Calculated properties

Task: estimate the LDA on r²SCAN+rVV10 geometries result for an unsupported 6-cation-layer (100) slab cleaved from ferroelectric o-Hf0.5Zr0.5O2 (Pca21) (polar axis c, Hf and Zr in alternate planes, 1×2 cell, bare, doped with 1 Ce for Hf per 51 Å² cell, dopants in the second cation layer at the face with the lower vacuum level before doping) (remark: the same calculation in r2SCAN+rVV10 missed its lab check).
Answer: segregation energy per Ce atom from the film center, negative if favored -0.068 eV per Ce